underdense amorphous InGaZnO4 of density 5.53 g/cm³, O atom (neighbours Zn at 1.87 Å (which has 4 O), In at 2.05 Å (4 O), In at 2.10 Å (3 O); 2.97 Å from the defect) at an O vacancy holding one H (charge 0; as H on metal; the missing O was bonded to 1 In, 1 Ga and 2 Zn; nearest metals Ga at 1.9 Å, Zn at 2.0 Å, In at 2.2 Å, Zn at 2.7 Å and Ga at 3.5 Å)
functional: r2SCAN meta-GGA
remark: not checked against measurements; a learned potential made the glass; it may ionize in a larger cell; this form is never the stable one in HSE06
one-third of the trace of the ¹⁷O hyperfine tensor: -60.4 MHz
smallest-magnitude ¹⁷O A-tensor principal component: -50.7 MHz
intermediate-magnitude principal component of the oxygen-17 hyperfine interaction: -51.1 MHz
principal ¹⁷O HFCC (largest in magnitude): -79.5 MHz